DFT results

crystal, symmetry, system, method, remark, result
5-layer stack of MoS2 in AbA BcB CbC AcA CbC stacking, -, "sites lettered from the bottom, anions in capitals", rev-vdW-DF2, not checked against measurements, separation of the closest atomic planes of layers 1 and 2 (numbered bottom to top) 3.018 Å; separation of the closest atomic planes of layers 2 and 3 (numbered bottom to top) 3.040 Å; separation of the closest atomic planes of layers 3 and 4 (numbered bottom to top) 3.018 Å; separation of the closest atomic planes of layers 4 and 5 (numbered bottom to top) 3.019 Å
ligand-exchange equilibrium [Zr(C₂H₄NO₂)(OH)₃(H₂O)] + C₂H₅NO₂ ⇌ [Zr(C₂H₄NO₂)₂(OH)₂(H₂O)] + H₂O in water, -, "ligand, in any protonation state: glycinate", DLPNO-CCSD(T)/CBS//B3LYP-D4 plus ωB97M-V/SMD solvation with no outer waters, "not checked against measurements, and ωB97M-V/SMD's mean absolute error on binding constants is 8.1 log units", log10(Keq) at T = 25 °C 3.8
Cl_O in amorphous In-Ga oxide (In:Ga = 1:1), -, "at an O site originally bonded to Ga at 2.02 Å, In at 2.09 Å, In at 2.17 Å, In at 2.33 Å, Fermi level at the conduction band minimum, against ½Cl2 and ½O2", HSE06, "a learned potential made the glass; not checked against measurements; one site in one model; the ion has left its site, so it's more like an interstitial near a neutral vacancy", charged-state formation energy (q = -1) 2.72 eV
hydrogenated amorphous silicon carbide (SiC:H) with 42% H (modelled as Si40C44H60), -, one Kr atom, transition-state theory on r2SCAN on r2SCAN+rVV10 geometries, not checked against measurements; the glass is a bond-switching model; uncertain by an order of magnitude or more; a real film may be far more permeable, "log10 permeability in mol/(m s Pa) at 25 °C (dilute-gas limit, median of 5 cells) -66.7; log10 permeability in mol/(m s Pa) at 200 °C (dilute-gas limit, median of 5 cells) -47.4; log10 permeability in mol/(m s Pa) at 400 °C (dilute-gas limit, median of 5 cells) -37.5"
gaseous InF3(thf), -, name: trifluoro(tetrahydrofuran)indium, ωB97M-V without VV10//ωB97X-D3(BJ), not checked against measurements, mean static electronic polarisability 11.9 Å3
a-InGaZnO₄ (cooling rate 3 K/ps), -, "96 O atoms, defect-free, quenched sample 7", r²SCAN, such values missed their lab check; a learned potential made the glass, mean absolute C_Q(¹⁷O) (all sites) 3.66 MHz; site-averaged magnitude of the ¹⁷O NMR quadrupolar coupling C_Q (47 sites with 3 metal atoms in the first coordination shell) 4.82 MHz; site-averaged magnitude of the ¹⁷O NMR quadrupolar coupling C_Q (47 sites with 4 metal atoms in the first coordination shell) 2.53 MHz
AlCl₃ on the pristine bixbyite In₂O₃ (111) surface, -, "coverage 0.56 per nm², intact", HSE06-D3//r2SCAN+rVV10, not checked against measurements, binding energy relative to ½ Al₂Cl₆ (negative = more stable than ½ Al₂Cl₆) -2.80 eV
CpH adsorbed on α-cristobalite SiO2(101) with 4.9 single silanols per nm², -, "coverage 0.61 per nm², intact", r2SCAN+rVV10, -, surface deformation energy 0.06 eV; adsorbate distortion energy 0.00 eV; interaction energy of the deformed adsorbate and surface -0.61 eV; change in nonlocal dispersion energy on adsorption -0.23 eV
amorphous InGaZnO_x (In/Ga/Zn molar ratio 3/1/2), -, "O atom (bonded to 2 Ga and 1 Zn; 2.89 Å from the defect) at interstitial H (charge +1; as a hydroxyl; nearest metals Zn at 2.2 Å, Ga at 2.5 Å, Ga at 2.8 Å, Zn at 2.8 Å and In at 3.0 Å)", r²SCAN, such values missed their lab check; a learned potential made the glass, ¹⁷O quadrupolar coupling constant C_Q 5.69 MHz; asymmetry parameter of the nuclear quadrupole interaction 0.31
trigonal Te, P3121, interstitial Zn, HSE06, -, "r_min(Zn–Te), charge state q = +2 2.61 Å; r_min(Zn–Te), charge state q = 0 2.55 Å"
amorphous HfO₂ film surface with an areal OH density of 6.7/nm², -, "reaction HfCp(NMe2)3 → HfCp(NMe2)3* (between the inhibitors; HfCp(NMe2)3 = (cyclopentadienyl)tris(dimethylamido)hafnium) at a full inhibitor layer of 1,3-dimethylimidazol-2-ylidene (bound by IMe + H* → C5H9N2*; 0.8 per nm²), 1.19 nm² cell, gas at 10 Pa", transition-state theory on optB88-vdW//r2SCAN+rVV10, "not checked against measurements; from a constrained structure, not a true saddle; one patch of a glass that a learned potential made; the top may be a constrained point on the way into the layer; with estimated vibrations", "common logarithm of the forward reaction rate coefficient (per second, from the adsorbed state) at 250 °C 9.6"
Cu at the coincidence-site-lattice interface Ru(0001)/β-Si₃N₄(0001), -, "one solute atom per 1.58 nm², matched at 25:3 surface cells, rotated by 30°, Si3N4 strained by 2.6% and 2.6%", PBEsol, "the same calculation in r2SCAN missed its lab check; an idealized interface, with no sites tried inside the Si3N4", "solute-induced change in the work of separation per solute atom in the Rice-Wang model, solute on the Ru side after fracture (negative = embrittling) 0.00 eV"
antiparallel bilayer ZrSe₂ halfway between the AbC AcB and AbC BaC stackings, -, "under a vertical pressure of 8 GPa, sites lettered from the bottom, anions in capitals", LDA, not checked against measurements, energy (enthalpy) with respect to AbC AcB stacking 55.51 meV per unit cell; interlayer gap Δz between the interfacial atomic planes 2.538 Å
amorphous SrTiO3, -, "reaction Sr-O + H2O → Sr-OH + H-O of one molecule with one Sr-O bond, at one 2.63 Å bond picked for a low transition state, with the attacked Sr bonded to 7 O, and the leaving O to 1 Ti and 3 Sr at angles of 90°, 118° and 145° to the bond, with the molecule beside it, before it reacts", r2SCAN+rVV10, a learned potential made the glass; other bonds change too, Bader charge on the attacked Sr atom 1.62 e; q_Bader(leaving O) -1.29 e; net atomic charge of the molecule's O from Bader analysis -1.36 e; Bader effective charge of the H atom that undergoes transfer 0.62 e
rutile SnO2, P42/mnm, "Ga on Sn's site next to interstitial H, in its lowest form at each charge", DD-r2SCAN, the supercell may bias an open shell's anisotropy; not checked against measurements, "lowest eigenvalue of the elastic dipole tensor in charge state +1, with the Fermi level at the VBM (positive for lattice expansion) -4.0 eV; middle eigenvalue of the elastic dipole tensor, charge state +1, EF at the valence band maximum (positive for lattice expansion) -2.1 eV; P1 in the +1 charge state for EF = Ev (elastic dipole principal values ordered P1 ≥ P2 ≥ P3, positive for dilatation of the crystal) 0.5 eV"
C-type yttrium oxide, -, "O monovacancy (V_O), charge -1, spin 1/2, about C1 symmetry, nucleus: Y with 6 O at 2.24 to 2.38 Å, 3.9 Å from the atom with the most spin", DD-PBE0 on HSE06 geometries, "hardly checked against measurements for such a metal; the orbital term is left out, and may be large; the isotropic part lacks core polarization", isotropic hyperfine constant a of yttrium-89 -10.9 MHz; A_dip(⁸⁹Y) (A∥ = A_iso + 2A_dip) -1.77 MHz
single copper adatom on the (110) surface of tungsten with half a monolayer of oxygen ordered (2×1) in threefold hollow sites, -, -, r2SCAN+rVV10, this method missed its lab check on metal adatoms, atomic adsorption energy with respect to the isolated atom (negative means binding) -3.186 eV
hexagonal tungsten carbide, "P6̄m2, #187", "H hopping between interstitial positions, at the highest saddle for diffusion in three dimensions, H next to 1 C, host C displaced off the lattice sites", r²SCAN, "rough, from a coarse k-mesh", relaxation volume 3.4 Å3
gas-phase dissociative electron attachment e⁻ + SiH(OEt)3 → SiH(OEt)2 + OEt⁻, -, -, ωB97M-V//ωB97X-D3(BJ), not checked against measurements, thermochemical onset at 0 K 3.67 eV
rock salt ZnO with uncompensated vacancies on 2.08% of the O sites, -, "stress-free, Zn48O47 cell", r2SCAN+rVV10, -, volume per cation 19.21 Å3
reaction Ru(PhEt)(chd)* → Ru(chd)* + PhEt* on Ru(0001) precovered with 10.1 H per nm², -, "1.59 nm² cell, PhEt: ethylbenzene, chd: 1,3-cyclohexadiene", harmonic transition-state theory on RPBE//rev-vdW-DF2, "the search may have missed a lower arrangement of the layer; the path may rise further; any barrier to entering the layer is left out; only an estimate, as no saddle converged; may be too fast, as any rise to the separated fragments isn't counted", "log10 of the reactive sticking coefficient at 300 °C, neglecting site blocking by the layer -25.0"
amorphous Al₂O₃ film surface with an areal OH density of 7.2/nm², -, "reaction O-[C3H9Si]* + MoF6 → O-MoF5* + [C3H9Si]F at a full inhibitor layer of (dimethylamino)trimethylsilane (bound by SiMe3(NMe2) + H* → SiC3H9* + C2H7N; 2.7 per nm²), less one molecule per cell,, 1.11 nm² cell, gas at 10 Pa", transition-state theory on HSE06-D3(BJ)//r2SCAN+rVV10, not checked against measurements; an unconfirmed saddle; one patch of a glass that a learned potential made; the slab has a lower form; with estimated vibrations, "common logarithm of the forward reaction rate coefficient (per second, from the adsorbed state) at 400 °C 3.6"
reaction HMe-amd* → Me-amd* + H* on Si-terminated CoSi2(111), -, "HMe-amd: N,N'-dimethylacetamidine, Me-amd: N,N'-dimethylacetamidinate", harmonic transition-state theory on r2SCAN+rVV10//rev-vdW-DF2, the same calculation in rev-vdW-DF2 missed its lab check on barriers, "log₁₀ of the forward rate constant kf (s⁻¹) at 200 °C 6.2; log₁₀ of the forward rate constant kf (s⁻¹) at 300 °C 7.3; log₁₀ of the forward rate constant kf (s⁻¹) at 400 °C 8.0; log10 of the site-normalized backward rate constant in s⁻¹ at unit coverages, 300 °C 2.1; log10 of the reaction probability per gas-surface collision at 300 °C 0.0"
"e + BBr₂I → I + BBr₂+ + 2e (dissociative ionization, gas phase)", -, -, PBE0-D3(BJ)//ωB97X-D3(BJ), not checked against measurements, thermochemical onset at 0 K 10.60 eV